Simulation summary

At the r²SCAN level, Li₂RuTeO₆ (space group Pnn2) shows a net spin moment of 0.2 μ_B/atom.
According to r²SCAN, LiCr2Se4 (space group P2/m) has a net spin moment of 0.7 μ_B/atom.
At the r2SCAN+rVV10 level, Ag₄Br₂Cl₂F (space group C2/m) shows a net spin moment of 0.1 μ_B/atom.
According to r²SCAN, MnRh₅Ga₄ (space group P4/mmm) has a net spin moment of 0.5 μ_B/atom.